Computed values

Task: estimate the LAK result for YNiP (P63/mmc) (r2SCAN structure).
Answer: product ρλ of resistivity and mean free path (constant mean free path, along a) 14.8 ×10⁻¹⁶ Ω m², product ρλ of resistivity and mean free path (constant mean free path, along c) 19.0 ×10⁻¹⁶ Ω m² and product ρλ of resistivity and mean free path (constant mean free path, from the conductivity's mean over directions) 16.0 ×10⁻¹⁶ Ω m²

Q: What does PBEsol ΔSCF on r²SCAN+rVV10 geometries give for a surface Mo atom (bonded to 10 Mo, and to F of the adsorbate; level with the adsorbate-free surface's top heavy atom; one of 7 alike) beside the adsorbed product of the step WF4* → WF3* + F* (earlier: WF6 dissociates at its bond to F, then the fragment gives F to the face) on adsorbate-free Mo(110) (coverage 0.89 per nm²) (remark: its lab check passed, but had no case like this; the product may have lower forms)?
A: The core-level Mo 3d5/2 binding energy (from the Fermi level, calibrated to one measured line) is 227.81 eV and the core-level Mo 3d5/2 binding-energy shift (relative to the substrate's own line) is -0.09 eV.